Calculations on carbon tetrafluoride phase II with GW (G0W0@r²SCAN) yield a calculated smallest direct gap of 14.68 eV. With TASK, we obtain for Sr4N2HBr [R-3m, #166] a calculated smallest direct gap of 3.198 eV.